With PBEsol, we obtain for Si segregated to the Σ11 (113)[1-10] symmetric tilt GB in face-centred cubic Ir (GB solute coverage = 1.17 atoms nm⁻²) (remark: the same calculation in r2SCAN missed its lab check) a strongest-binding-site segregation energy, relative to the most stable site in bulk Ir (negative if bound) of -0.54 eV.